DFT results

r²SCAN+D3(BJ) run on Ga2TeSe in No. 8, two-dimensional structure, 3 layers thick (remark: doubtful) finished: ionization energy = 4.7 eV
PBE+D3 run on Hg3S2Se(010) in No. 8, 19.0-Å-thick slab finished: ionization energy = 5.4 eV